First-principles data

| formula | space group | system | functional | remark | result |
|---|---|---|---|---|---|
| hydroxylated (101) surface of α-cristobalite SiO2, 4.9 OH nm⁻², all single silanols | - | reaction O-SiMe3* + Zr(NMe2)4 → O-Zr(NMe2)3* + SiMe3(NMe2) (inhibitor's displacement; following O-H* + SiMe3(NMe2) → O-SiMe3* + HNMe2; the grafted Si is bonded to one O of the surface), 1.63 nm² slab cell | RPBE//r²SCAN+rVV10 | not checked against measurements; includes a rearrangement after desorption; other bonds change too | energy of desorption of the gaseous product -1.92 eV |
| α-Al2O3 | R-3c | Y on Al's site next to interstitial O, charge -1, spin 1/2, about C1 symmetry, nucleus: O with 4 Al at 1.85 to 1.98 Å, 2.23 Å from the atom with the most spin | PBEsol on HSE06 geometries | this charge is never the stable one | a_iso(¹⁷O) -22.6 MHz; ¹⁷O anisotropic hfi parameter (A∥ − a)/2 -7.20 MHz; ¹⁷O quadrupolar coupling constant C_Q 1.90 MHz; Voronoi spin population of the atom 0.042 electrons |